Calculated properties

compound & space group & system & method & remark & result \\
\hline
As2OSe2 & C2/m & - & r2SCAN+D3(BJ) & - & m$_e$* 0.40 m₀ \\
BaSr$_2$Mg$_2$As$_4$ & C2/m & - & DFT-r2SCAN & - & cell volume per atom 27.7 Å³ per atom \\
CsYHgBr$_6$ & P312 & - & DFT-r2SCAN & without LO-TO splitting & highest optical phonon frequency at Γ 196 cm⁻¹ \\
Cd$_2$Zn$_4$S$_3$Se$_3$ & P3m1 & -0.5% biaxial strain parallel to (10$\bar{1}$0) & DFT-PBEsol & without LO-TO splitting & highest optical phonon frequency at Γ 323 cm⁻¹ \\